| Formula | Space group | System | Theory | Remark | Result |
|---|---|---|---|---|---|
| unpassivated a-HfO2 slab without adsorbates | - | reaction aniline → NHPh* + H* (by N-H scission), slab cell with a surface area of 1.19 nm² | rev-vdW-DF2//r2SCAN+rVV10 | not checked against measurements; one patch of a glass that a learned potential made | reaction energy from the separated reactants to the adsorbed products, with the surface annealed -1.72 eV |
| the reaction CH2C(O)CHC(CH2)O* → CH2CCHC(CH2)O* + O* on Mo(111) | - | - | harmonic transition-state theory on optB88-vdW//rev-vdW-DF2 | the same calculation in rev-vdW-DF2 missed its lab check on barriers | log₁₀ of the forward rate constant k_f (s⁻¹) at 200 °C 5.5; log₁₀ of the forward rate constant k_f (s⁻¹) at 300 °C 6.9; log₁₀ of the forward rate constant k_f (s⁻¹) at 400 °C 7.8; log10 of the backward rate constant in site⁻¹ s⁻¹ at 300 °C and unit coverages -1.3 |
| pristine W(110) compared to a-SiO2 with a surface OH density of 4.1 per nm² | - | initial uptake of MoCl5 after the inhibitor pentanenitrile (100 Pa; a layer with a one-molecule gap in each cell wherever it stays), partial pressure of the precursor: 10 Pa | transition-state theory on r2SCAN+rVV10 (no better than guessing on published processes) | this method missed its lab check on sticking probabilities; first steps on ideal surfaces, not a film's selectivity; one patch of a glass that a learned potential made; the slab has a lower form; this approach missed its lab check on selectivity; uptake on SiO2 may be too low; uptake on W(110) may be too high | log10 of the W(110)/SiO2 uptake rate ratio at 250 °C 1.0; log10 of the W(110)/SiO2 uptake rate ratio at 400 °C 1.8; log10 of the W(110)/SiO2 uptake rate ratio at 550 °C 2.2 |
| (0001) surface of β-Si3N4 with 6.0 OH and 6.0 NH groups per square nanometre | - | tetrakis(dimethylamido)hafnium adsorbed on a full inhibitor layer of (dimethylamino)trimethylsilane (bound by SiMe3(NMe2) + H* → SiC3H9* + C2H7N; 2.0 per nm²), less one molecule per cell,, 10 Pa gas pressure, 1.50 nm² cell | transition-state theory on r2SCAN+rVV10 | not checked against measurements; the slab has a lower form; with estimated vibrations | log10(equilibrium coverage) of the molecularly adsorbed species at 250 °C, as a fraction of sites and with reactions neglected -3.0 |
| oxidative addition RuCl4(g) + H2(g) → RuH2Cl4(g) | - | - | ωB97X-D3(BJ) | - | reactive hydrogen–hydrogen bond length in the second reactant 0.76 Å; order of the reacting hydrogen-hydrogen bond in the second reactant from Mayer analysis 1.00 |
| diamond cubic Si | Fd-3m, No. 227 | substitutional Pt (Pt_{Si}), charge +1, spin 1/2, about C3v symmetry, nucleus: Si with 3 Si at 2.35 to 2.38 Å and 1 Pt at 2.36 Å, 3.93 Å from the atom with the most spin, mean of 3 alike | PBEsol on HSE06 geometries | rough, as it's sensitive to the k-mesh; the isotropic part lacks core polarization | ²⁹Si isotropic hf coupling (A_xx + A_yy + A_zz)/3 -6.61 MHz; A_dip(²⁹Si) (A∥ = A_iso + 2A_dip) -3.40 MHz |
| reaction SiCl* → Cl* + Si* on Si-terminated tetragonal MoSi2(112) precovered with 4.8 Si per nm² | - | lateral cell area: 1.24 nm² | r2SCAN+rVV10//rev-vdW-DF2 | the same calculation in rev-vdW-DF2 missed its lab check on clean surfaces' barriers; the barrier may be far too high, as the path may not begin at the reactant's lowest pose; the surface itself rearranges; a lower path, on which other bonds change too, may exist; the clean surface's value is doubtful | TS energy shift, covered minus clean surface, gas-referenced 0.16 eV |
| hydroxylated alpha-Al2O3 (0001) carrying 15.3 × 10¹⁴ bridging OH/cm² | - | band of the O-H stretch of OH bonded to two Al (the higher in wavenumber of 2 such; 3 modes per cell) at the reacting site before the step O-H* + HfI4 → O-HfI3* + HI, A_cell = 1.4 nm² | r2SCAN+rVV10 | not checked against measurements | IR band intensity per simulation cell (electric field along the surface normal) 37 km/mol |
| aqueous conversion of [Al(C2H4NO2)2(H2O)2]⁺ (octahedral, singlet, ligand bound by 2 amine N and 2 carboxyl O) to [Al(C2H4NO2)(C2H5NO2)(OH)(H2O)2]⁺ (octahedral, singlet, ligand bound by 1 amine N and 2 carboxyl O, protonated at amine N) | - | balanced by liquid water; ligand, in any protonation state: glycinate | LC-ωPBE-D3(BJ)/SMD//B3LYP-D4 with no outer waters | not checked against measurements | standard Gibbs energy change at 25 °C 22.5 kJ/mol |
| (01-12) surface of InF3 | - | ligand transfer F* + AlCl(CH3)2 → Cl* + AlF(CH3)2, which hands Cl to a top In atom (originally bonded to 6 F), A = 1.17 nm² per surface cell | ωB97M-V//r2SCAN+rVV10 | r2SCAN+rVV10 missed its lab check on barriers; a higher saddle may lie on the way; a lower path may exist; the barrier may be largely the molecule's release from another site; the saddle may be that of another motion | intrinsic barrier from the adsorbed state 0.85 eV; energy of the transition state relative to the isolated reactants -1.25 eV |
| polar orthorhombic ZrO2 (space group 29) with cation-site Lu at 6.25% and compensating O vacancies on 1.56% of the O sublattice | - | ε_biax = 0%, (001) film, one Zr30Lu2O63 SQS, monodomain, axes: 1 long, 3 along P (P = 0 in fluorite) | LDA | not checked against measurements | e33 -1.56 C/m²; e31 -0.78 C/m²; e32 -1.55 C/m²; e15 -0.10 C/m²; e24 0.77 C/m² |
| 4H-SiC(0001), with one OH on each top Si atom | - | ordered monolayer of the silanetriol C18H40O3Si (O-H* + R-Si(OH)3 → O-Si(OH)2R* + H2O, R = octadecyl), molecular coverage 4.88 nm⁻², 2 per periodic cell | rev-vdW-DF2 | this kind of calculation missed its lab check; on the hexagonally stacked one of this polytype's two terraces; such changes were mostly too negative; the silanes aren't cross-linked | vacuum level shift ΔE_vac on coating, excluding band bending 0.86 eV |
| underdense amorphous InGaZnO4 of density 4.75 g/cm³ | - | O atom (bonded to 2 In and 1 Zn at 2.00 to 2.09 Å), defect-free, melt-quenched sample 6 | r2SCAN | such values missed their lab check; a learned potential made the glass | ¹⁷O quadrupole coupling C_Q (eQV_zz/h) 4.77 MHz; electric-field-gradient (EFG) asymmetry η 0.14 |
| amorphous Ga-Zn oxide (Ga:Zn = 5:1) | - | O atom (bonded to 2 Ga and 1 Zn; 3.87 Å from the defect) at interstitial H (charge -1; as a hydroxyl; nearest metals Ga at 2.3 Å, Zn at 2.8 Å, Ga at 3.0 Å, Ga at 3.1 Å and Ga at 3.1 Å) | r2SCAN | such values missed their lab check; a learned potential made the glass; metals trap two of the electrons, and in HSE06 such forms are almost never as stable as charge +1 | ¹⁷O quadrupole coupling C_Q (eQV_zz/h) 5.81 MHz; electric-field-gradient (EFG) asymmetry η 0.73 |
| reaction Ru(cymene)(tmm)(g) + 7/2 chd(g) → Ru(s) + 35/6 C6H6(g) + 13/2 H2(g) | - | chd: 1,3-cyclohexadiene, cymene: p-cymene, tmm: trimethylenemethane | rev-vdW-DF2 | this method missed its lab check, putting depositions too far uphill | electronic energy of reaction -0.19 eV; reaction free energy at 200 °C with each gas at 1 bar -6.03 eV; reaction free energy at 300 °C with each gas at 1 bar -6.96 eV; reaction free energy at 400 °C with each gas at 1 bar -7.92 eV |
| dissociative electron ionisation of an isolated MoO2Cl molecule giving neutral MoO2, Cl⁺ and 2 outgoing electrons | - | - | r2SCAN-D4//ωB97X-D3(BJ) | not checked against measurements | thermochemical threshold at 0 K 17.66 eV |
| clean Cu(111) | - | recoil ejection of Cu from the surface, kick along the outward normal to the Cu atom, which has 9 Cu-Cu bonds to the surface and is outermost, 0.66 nm² cell at 0 K | r2SCAN molecular dynamics | not checked against measurements | estimated residual outward kinetic energy of Cu after escape, for a recoil energy of 6.863 eV 1.96 eV |
| amorphous SiO2 with 4.1 F/nm² | - | ligand transfer F* + BCl3 → Cl* + BFCl2, which hands Cl to a top Si atom (originally bonded to 3 O and 1 F), A = 1.45 nm² per surface cell | ωB97M-V//r2SCAN+rVV10 with a CCSD(T) cluster correction | not checked against measurements; one patch of a glass that a learned potential made | E_ads before reaction (negative = bound) -0.47 eV; energy of reaction between the separated reactants and the separated products 0.01 eV; energy of reaction from the isolated reactants to the adsorbed products, without desorption -0.18 eV; energy change on desorption of the gaseous product 0.18 eV |
| the aqueous cleavage of the Si-Si bond of Si(SiH3)(OH)2-SiH3 (a cluster model of silicon) by NH3 | - | 3 further explicit waters, etchant at 1 mol/L, associative path | DLPNO-CCSD(T)/CBS//B3LYP-D4 plus ωB97M-V/SMD solvation | this method missed its lab check | ΔG(separated reactants → reactant complex) at 25 °C 18.2 kJ/mol; ΔG of TS1 for Si-N bond formation at 25 °C with respect to the separate reactants 54.0 kJ/mol; G_rel of the 1st intermediate (adduct, T = 25 °C, referenced to separated reactants) 50.0 kJ/mol; ΔG(TS2, Si–Si cleavage) vs. separated reactants at 25 °C 101.3 kJ/mol; G(INT2) − G(separated reactants) at 25 °C (bond broken, new group on the center) 95.3 kJ/mol; TS3 free energy referenced to the free reactants (H transfer, 25 °C) 96.2 kJ/mol |
| gas-phase reaction BCl2(OH) → BCl2 + OH | - | - | PBE0-D3(BJ) | not checked against measurements | bond-breaking enthalpy at 298 K 598.6 kJ/mol; entropy of reaction at 298 K and 1 bar 158 J/(mol K) |
| 2×1-reconstructed (100) face of germanium with one hydrogen atom chemisorbed on every dimer atom | - | band of the rock of CH3 bonded to N (mixed with the antisymmetric N-C stretch of CH3 bonded to N; the 3rd highest in wavenumber of 3 such; one mode per cell) at the reacting site after the step Ge-H* + SiMe3(NMe2) → Ge-NMe2* + SiHMe3, A_cell = 1.3 nm² | PBEsol | the product may have lower forms | ν̃_harm 1029 cm⁻¹ |
| gas-phase reaction SnBr4 + NH3 → SnBr3(NH2) + HBr | - | - | CCSD(T)//PBE0-D3(BJ) | not checked against measurements; the saddle lies below the separated products; the barrier from the reactants' complex may be much higher | ΔH‡ (298 K), one step, relative to separated reactants 71.1 kJ/mol |
| chlorine–vanadium neutral-atom pair in isolation | - | lowest-energy state found, zero impact parameter, as a function of c.m. collision energy | scalar-relativistic MP2 | not checked against measurements | apsis of the collision at 10 eV 1.399 Å; apsis of the collision at 30 eV 1.188 Å; apsis of the collision at 100 eV 0.916 Å; apsis of the collision at 300 eV 0.702 Å; apsis of the collision at 3000 eV 0.3078 Å |
| gas-phase dissociative electron attachment e⁻ + SiF(OEt) → Si(OEt) + F⁻ | - | - | CCSD(T)//ωB97X-D3(BJ) | not checked against measurements | thermochemical threshold at 0 K 3.17 eV |